DFT results

r²SCAN predicts that RhAl (CsCl prototype), Σ5 (310)[001] symmetric tilt GB, Ru on Al site (solute swapped for an Al atom 1.3 Å from the plane of the boundary, one per 0.84 nm² of boundary area) (remark: not checked against measurements; a lower, rearranged form isn't counted) has a segregation energy E$_{seg}$ (zero: solute substituting in bulk RhAl, negative: bound) of -0.97 eV. HSE06 on r2SCAN geometries gives the 4H polytype of SiC (P6₃mc) with antimony substituted for 2.78% of its carbon atoms (1.3×10²¹ dopants per cm³) (charge-neutral periodic doping, hexagonal site bonded to 4 silicon atoms, cell fixed to the undoped r2SCAN lattice, dopant site symmetry 3m, no spin-orbit interaction) (remark: not checked against measurements; another form is close in energy, and other methods may prefer it) an E$_{F}$ − E$_{C}$ of 0.307 eV. r2SCAN+rVV10//rev-vdW-DF2 gives CH$_{3}$C(O)$_{2}$CHC(CH$_{3}$)O on Co(0001) (remark: the same calculation in rev-vdW-DF2 missed its lab check) an energy of formation from CH$_{4}$(g), H$_{2}$O(g) and H$_{2}$(g) of 4.35 eV. LC-ωPBE-D3(BJ)/SMD//B3LYP-D4 predicts that the reaction of Si(NH$_{2}$)$_{3}$-NHSiH$_{3}$ (SiN cluster model) with liquid water to break the Si-N bond (microsolvated by 3 additional waters, in pure water, associative channel) (remark: this method missed its lab check; ωB97M-V's Si-N barriers are far below those from measured etch rates) has a ΔG‡ at 25 °C (maximum rise in G from the reactants or any prior minimum) of 73.9 kJ/mol and a log10 k (Eyring, per bond, k in s⁻¹, 25 °C, pure water) of -0.2. optB86b-vdW predicts that a 3-layer stack of H-MoTe2 in AbA BcB CaC stacking (sites lettered from the bottom, anions in capitals) (remark: not checked against measurements) has an atom-averaged electrostatic potential of layer 2 minus that of layer 1 (counting from the bottom) of -46.6 mV and an atom-averaged electrostatic potential of layer 3 minus that of layer 2 (counting from the bottom) of -63.5 mV. RPBE//rev-vdW-DF2 predicts that CH2CHC(O)CHCC* + O* → CHCHC(O)CHCC* + OH* on Rh(211) has an E$_{TS}$ − E$_{IS}$, with the reactants adsorbed separately as the initial state of 1.53 eV. r2SCAN + Landauer transport predicts that the Σ5 (210)[001] symmetric tilt grain boundary in rock-salt TiN (remark: this method missed its lab check on pure metals' clean boundaries; may not be converged) has an area-normalized resistance of 1.80 fΩ m², a mean probability of electron backscattering at the interface of 68.8 % and a Landauer conductance per unit cross-sectional area of 0.3816 ×10¹⁵ S/m². r2SCAN+rVV10//rev-vdW-DF2 gives Hf(HI)(NH)I$_{3}$ adsorbed on the Hf/N-terminated HfN(100) surface (remark: the same calculation in rev-vdW-DF2 missed its lab check; the program warned about an electronic state; some starts fell apart, so it may be short-lived) an E$_{f}$ (vs. Hf(s), HI(g), NH$_{3}$(g), H$_{2}$(g)) of -10.47 eV. ωB97M-V without VV10//ωB97X-D3(BJ) predicts that gaseous TiPhCl3 (name: trichloro(phenyl)titanium) (remark: not checked against measurements) has an isotropic static electronic polarizability of 22.9 Å^3. r²SCAN gives an O atom (bonded to 4 In; to 3 In and 1 Zn without the defect; 2.63 Å from the defect) at interstitial H (charge -1; as H on metal; nearest metals Zn at 1.7 Å, In at 1.9 Å, In at 2.9 Å, Zn at 3.1 Å and In at 3.5 Å) in amorphous mixed oxide of indium, gallium and zinc in the atomic proportions 5:1:3 (remark: such values missed their lab check; a learned potential made the glass; usually not the lowest form at this charge; includes a lasting rearrangement of the glass) a ¹⁷O QCC (C_Q) of 4.13 MHz and an EFG asymmetry parameter η of 0.33. HSE gives a V_O–2F complex near the a-SiO$_{2}$/a-InGaZnO$_{4}$ interface in model 2 (a-InGaZnO$_{4}$ side of interface 1, d = 6.6 Å) (remark: one site in one model; a nearby site is lower; a lower state of another sort isn't counted; a lower structure may be missing; not checked against measurements) a binding energy relative to 2 separated F interstitials 7.0 Å deep in amorphous InGaZnO$_{4}$ (positive for binding), with the Fermi level at the a-InGaZnO$_{4}$ VBM of -2.30 eV and an E$_{b}$ (positive = bound) vs. 2 isolated interstitial F atoms 7.0 Å into a-InGaZnO$_{4}$, E$_{F}$ at midgap of a-InGaZnO$_{4}$ of 3.86 eV. harmonic transition-state theory on rev-vdW-DF2 gives CHNH* dissociation to CH* + NH* over the Ru/Si-terminated CsCl-type RuSi(110) slab (remark: this method missed its lab check on barriers) a log10 of the forward rate constant in s⁻¹ at 200 °C of 0.4, a log10 of the forward rate constant in s⁻¹ at 300 °C of 2.5, a log10 of the forward rate constant in s⁻¹ at 400 °C of 4.0 and a log10 of the reverse reaction rate per site in s⁻¹ at unit coverages and 300 °C of 1.7. HSE06 on r2SCAN geometries gives an O atom (bonded to 2 In, 1 Ga and 1 Zn; 3.38 Å from the defect) at interstitial H (charge -1; as a hydroxyl; nearest metals In at 2.5 Å, In at 2.7 Å, Zn at 2.8 Å, Zn at 2.8 Å and In at 2.9 Å) in amorphous mixed oxide of indium, gallium and zinc in the atomic proportions 2:1:1 (remark: such values missed their lab check; a learned potential made the glass; the structure isn't a minimum in HSE06; metals trap two of the electrons, and in HSE06 such forms are almost never as stable as charge +1; includes a lasting rearrangement of the glass) a ¹⁷O QCC (C_Q) of 1.86 MHz. HSE06 on r2SCAN+rVV10 geometries predicts that zinc and zirconium co-doped GaN, rocksalt phase, at 4.17% and 4.17% of the cation sites, respectively (fully relaxed, single Ga$_{44}$Zn$_{2}$Zr$_{2}$N$_{48}$ SQS) (remark: not checked against measurements) has an E$_{VBM}$ − E$_{VBM}$(wurtzite), aligned at the anions of 0.21 eV and a CBM relative to wurtzite CBM (aligned at the anions) of -1.08 eV. PBE0-D3(BJ) predicts that gaseous Ti(MeCp)Br3 has a total dipole moment of 4.68 D, a highest occupied molecular orbital (HOMO) energy of -7.45 eV, a calculated E$_{gap}$ (HOMO-LUMO) of 4.57 eV, a zero-point vibrational energy (ZPVE) of 305.1 kJ/mol, a standard entropy S° at 298 K of 474 J/(mol K) and a harmonic IR peak position of the most intense band of 852 cm^-1. transition-state theory on r2SCAN+rVV10 predicts that the reaction Ru(tmm)(CO)3 → Ru(tmm)(CO)2* + CO* (Ru(tmm)(CO)3 = tricarbonyl(trimethylenemethane)ruthenium) at a full inhibitor layer of butylphosphonic acid (bound by BuPO3H2 → PC4H10O3* + ½ H2; 5.9 per nm²) on clean Mo(110) (1.54 nm² periodic slab, gas held at 10 Pa) (remark: not checked against measurements; a surface atom is drawn up, over an unknown barrier; from a constrained structure, not a true saddle; its electronic state is in doubt; the inhibitors move aside, over an unknown barrier; with estimated vibrations) has a log10 of the prefactor of the reaction from the adsorbed state in s⁻¹ at 250 °C of 10.8 and a lg(k/s⁻¹) for the reaction starting from the adsorbed state, 250 °C of -83.3.